DFT results

interstitial C near the interface of SiO2 on 4H-SiC(1-100), 1.2 Å into the amorphous SiO2 from interface 2, bonded to 1 C + 3 Si at charge +2, bonded to 4 Si at charge -2 | HSE06 (remark: one site in one model; includes a wider rearrangement of the stack; the defect moves or rebonds away from this site; not converged with the cell's size; this method missed its lab check) | Franck–Condon level for +1 → 0 above the valence band top of 4H-SiC: 1.87 eV | E_relax after vertical transition (+1 → 0): 0.61 eV | Franck–Condon level for 0 → +1 above the valence band top of 4H-SiC: 0.51 eV | E_relax after vertical transition (0 → +1): 0.75 eV | offset ΔQ of the potential energy minima in the configuration coordinate diagram, +1/0: 1.8 amu^½ Å